Calculated properties

We ran r2SCAN on a (11-1)-oriented surface of monoclinic K4Ti3S14 (#15) (terminated by K over S) and found that its surface energy per unit area is 0.21 J m⁻². When a (130)-oriented surface of orthorhombic Y3GaS (#63) (terminated by YGa over 2 Y) is calculated with r2SCAN+rVV10, the surface energy per unit area is 1.07 J m⁻².